Calculated properties

At the r²SCAN+rVV10 level, Sc₂AsSe (P6₃/mmc) shows a heat of formation of -1.8 eV/atom.

At the r²SCAN level, MgAuCd2 (I4/mmm) shows a heat of formation of -0.2 eV/atom.

According to r²SCAN+U, FeTi5Nb18O36 (P3) has a heat of formation of -2.8 eV/atom.

At the r²SCAN level, the manganese ruthenium arsenide MnRuAs₂ (P2₁/m) shows a heat of formation of -0.4 eV/atom.

According to vdW-DF-cx, the mercury thallium oxide HgTl₂O (R3m) has a heat of formation of -0.4 eV/atom.

At the r²SCAN level, the zirconium iron silicide ZrFe₅Si₃ (P6₃/m) shows a heat of formation of -0.3 eV/atom.

According to r²SCAN, Cu₃AsSe₂S₂ (C2) has a heat of formation of -0.2 eV/atom.

At the r²SCAN+rVV10 level, ordered Mg₀.₈Cd₀.₂Se (Cmc2₁) shows a heat of formation of -1.3 eV/atom.

According to HSE06, beta-MgMoO₄ (C2/m) has a heat of formation of -2.3 eV/atom. Measurements on MgMoO4 (C2/m) find a formation enthalpy of -1400.4 kJ/mol (monoclinic, 298 K).

At the r²SCAN+rVV10 level, Hf₂MoIn intermetallic (Fm3̄m) shows a heat of formation of -0.2 eV/atom.

At the r²SCAN level, NbIrZn intermetallic (Pnma) shows a heat of formation of -0.4 eV/atom.

According to r²SCAN+rVV10, Zr₂₄P₈H (P2) has a heat of formation of -1.0 eV/atom.

At the r²SCAN level, Zn₁₅Ge₁₆AsP₃₂ (I4̄) (no spin) shows a heat of formation of -0.2 eV/atom.

At the r²SCAN level, ThCo₂Sn₂ intermetallic (P4/nmm) shows a heat of formation of -0.3 eV/atom.

At the r²SCANh level, scheelite-type YVO₄ (I4₁/a) shows a heat of formation of -3.3 eV/atom.

At the r²SCAN level, Y2AgGa3 (P3m1) shows a heat of formation of -0.6 eV/atom.

At the r²SCAN level, CsGaO2 (I-42d) shows a heat of formation of -2.0 eV/atom.

At the r²SCAN level, the iron titanium oxide Fe₄Ti₂O₉ (P3̄) shows a heat of formation of -2.3 eV/atom.

At the r²SCAN+rVV10 level, Ga2SbTe3 (Immm) shows a heat of formation of -0.2 eV/atom.

According to HSE06, the radium oxide RaO (Fm3̄m) (no spin) has a heat of formation of -2.3 eV/atom.

According to r²SCAN, Ti8O (P-3m1) has a heat of formation of -0.7 eV/atom.

At the r²SCAN+rVV10 level, AuSO₄ (Pbca) shows a heat of formation of -0.9 eV/atom.

According to r²SCAN, the nickel cadmium nitride Ni₃CdN (Pm3̄m) has a heat of formation of -0.1 eV/atom.

At the optB86b-vdW level, the scandium indium sulfide ScInS₃ (Cmc2₁) shows a heat of formation of -1.3 eV/atom.

At the r²SCAN+rVV10 level, Mn5Si3-type Y₅Si₃ shows a heat of formation of -0.8 eV/atom.

According to r²SCAN+rVV10, Rb2CuTaS4 (Fddd) has a heat of formation of -1.3 eV/atom.

According to r²SCAN, Li8Ta7WO24 (P1) has a heat of formation of -2.7 eV/atom.

According to r²SCAN+rVV10, the silver lead telluride Ag₂PbTe₃ (Imm2) has a heat of formation of -0.1 eV/atom.

According to r²SCAN, Cu3TaTe4 (P-43m) has a heat of formation of -0.3 eV/atom.

At the r²SCAN level, Sc8MgTi9B36 (R-3m) shows a heat of formation of -1.0 eV/atom.

According to r²SCAN, Y2Zr3Ge4 (Pnma) has a heat of formation of -1.0 eV/atom.

At the r²SCAN+rVV10 level, the lead hafnium sulfide PbHfS₃ (Pnma) shows a heat of formation of -1.4 eV/atom.